Formula & System & Functional & Remark & Nitrogen 1s core-level shift (CLS) from the N site with 2 C and one Hf as nearest neighbours in an isolated Hf(NEtMe)4 molecule [eV] \\
\hline
(101) face of alpha-cristobalite SiO$_{2}$ carrying 4.9 hydroxyls per square nanometre as single silanols & N atom (in C12H34HfN4; bonded to H, 2 C and Hf; donating an H bond to O; N-C 1.48 to 1.49 Å, N-Hf 2.41 Å) of reacted Hf(NEtMe)4 (turned into C12H34HfN4 (with H2 from the slab, on O)), coverage = 0.61/nm2 & HSE06 ΔSCF on r2SCAN+rVV10 geometries & not checked against measurements; other products may be lower & 3.00 \\